First-principles data

When a C-on-Si antisite in 3C-SiC (most stable geometry for each charge state) is calculated with HSE (remark: not checked against measurements), the hydrostatic strain-induced shift in formation energy for charge state q = 0 at ΔV/V = -1.5% is -222 meV, the hydrostatic strain-induced shift in formation energy for charge state q = 0 at ΔV/V = +1.5% is 214 meV, the strain-induced shift in formation energy under -2% in-plane biaxial strain on (001), charge state q = 0 is -393 meV, the strain-induced shift in formation energy under +2% in-plane biaxial strain on (001), charge state q = 0 is 378 meV, the formation energy relative to the unstrained crystal at -1% strain under [110] uniaxial stress, defect charge 0 is -104 meV and the formation energy relative to the unstrained crystal at +1% strain under [110] uniaxial stress, defect charge 0 is 100 meV.

When a substitutional Mg dopant in Si-I (most stable geometry for each charge state) is calculated with HSE, the ΔE<sub>form</sub> at ε<sub>vol</sub> = -1.5% (hydrostatic), q = -1, E<sub>F</sub> at VBM is 102 meV, the ΔE<sub>form</sub> at ε<sub>vol</sub> = +1.5% (hydrostatic), q = -1, E<sub>F</sub> at VBM is -103 meV, the change in defect formation energy at -2% biaxial strain in the (001) plane, most favorable orientation, charge state -1, Fermi level at the VBM is 6 meV, the change in defect formation energy at +2% biaxial strain in the (001) plane, most favorable orientation, charge state -1, Fermi level at the VBM is -389 meV, the E<sub>form</sub>(ε = -1%) − E<sub>form</sub>(ε = 0), uniaxial σ ∥ [110], q = -1, E<sub>F</sub> = E<sub>V</sub>, lowest-energy orientation is -72 meV and the E<sub>form</sub>(ε = +1%) − E<sub>form</sub>(ε = 0), uniaxial σ ∥ [110], q = -1, E<sub>F</sub> = E<sub>V</sub>, lowest-energy orientation is -106 meV.

We ran HSE on an Au substitutional on Hf in baddeleyite-type HfO<sub>2</sub> (most stable geometry for each charge state) (remark: not checked against measurements) and found that its ΔE<sub>form</sub> at ε<sub>vol</sub> = -1.5% (hydrostatic), q = +1, E<sub>F</sub> at VBM is 2 meV, its ΔE<sub>form</sub> at ε<sub>vol</sub> = +1.5% (hydrostatic), q = +1, E<sub>F</sub> at VBM is -14 meV, its formation enthalpy change of the defect in charge state +1 with -2% equibiaxial strain in the (001) plane, Fermi energy at the valence-band edge is -273 meV, its formation enthalpy change of the defect in charge state +1 with +2% equibiaxial strain in the (001) plane, Fermi energy at the valence-band edge is 149 meV, its change in defect formation energy at -1% strain under uniaxial stress along [100], charge state +1, Fermi level at the VBM is -22 meV and its change in defect formation energy at +1% strain under uniaxial stress along [100], charge state +1, Fermi level at the VBM is 20 meV.

We ran HSE on a Na substitutional on Ga in α-GaN (most stable geometry for each charge state) (remark: not checked against measurements) and found that its ΔE<sub>form</sub> at ε<sub>vol</sub> = -1.5% (hydrostatic), q = -2, E<sub>F</sub> at VBM is 160 meV, its ΔE<sub>form</sub> at ε<sub>vol</sub> = +1.5% (hydrostatic), q = -2, E<sub>F</sub> at VBM is -162 meV, its formation enthalpy change of the defect in charge state -2 with -2% equibiaxial strain in the (001) plane, Fermi energy at the valence-band edge is 216 meV, its formation enthalpy change of the defect in charge state -2 with +2% equibiaxial strain in the (001) plane, Fermi energy at the valence-band edge is -565 meV, its E<sub>form</sub>(ε = -1%) − E<sub>form</sub>(ε = 0), uniaxial σ ∥ [100], q = -2, E<sub>F</sub> = E<sub>V</sub>, lowest-energy orientation is -35 meV and its E<sub>form</sub>(ε = +1%) − E<sub>form</sub>(ε = 0), uniaxial σ ∥ [100], q = -2, E<sub>F</sub> = E<sub>V</sub>, lowest-energy orientation is -120 meV.